DFT results

| Formula | System | Theory | Remark | Result |
|---|---|---|---|---|
| β-Si3N4(0001) with 6.0 × 10¹⁴ cm⁻² OH and 6.0 × 10¹⁴ cm⁻² NH | reaction O-[C4H12NSi]* + MoCl5 → O-MoCl4* + [C4H12NSi]Cl at a full inhibitor layer of bis(dimethylamino)dimethylsilane (bound by SiMe2(NMe2)2 + H* → SiC4H12N* + C2H7N; 2.0 per nm²), 1.50 nm² cell | optB88-vdW//r2SCAN+rVV10 | not checked against measurements; an unconfirmed saddle; the slab has a lower form | TS energy relative to separated reactants 2.91 eV; ETS − EIS, with the adsorbed state as initial state (IS) 3.69 eV |
| HfO2 (amorphous, bare surface) | reaction Ru(tmm)(CO)3 → Ru(tmm)(CO)2* + CO (Ru(tmm)(CO)3 = tricarbonyl(trimethylenemethane)ruthenium) at a full inhibitor layer of (dimethylamino)trimethylsilane (bound by SiMe3(NMe2) → SiC3H9* + C2H6N*; 0.8 per nm²), 1.19 nm² cell | ωB97M-V//r2SCAN+rVV10 | not checked against measurements; one patch of a glass that a learned potential made | TS energy relative to separated reactants 0.54 eV; ETS − EIS, with the adsorbed state as initial state (IS) 1.59 eV; TS energy on the inhibited surface relative to that on the uninhibited surface, each at its best site 0.40 eV; adsorbed-product state energy with respect to the isolated reactants -0.07 eV; E(separated products) − E(separated reactants) 0.17 eV |